bare Mo(110) versus 4H-SiC(0001), with one OH on each top Si atom, initial uptake of bis(ethylbenzene)molybdenum with no inhibitor, precursor at 10 Pa; transition-state theory on optB88-vdW//r²SCAN+rVV10 (no better than guessing on published processes) (remark: r2SCAN+rVV10 missed its lab check on sticking probabilities; first steps on ideal surfaces, not a film's selectivity; this approach missed its lab check on selectivity; uptake on Mo(110) may be too high; uptake on hydroxylated SiC is rough); base-10 logarithm of the Mo(110)-to-hydroxylated-SiC uptake rate ratio at 150 °C: 18.8; base-10 logarithm of the Mo(110)-to-hydroxylated-SiC uptake rate ratio at 250 °C: 16.1; base-10 logarithm of the Mo(110)-to-hydroxylated-SiC uptake rate ratio at 350 °C: 14.3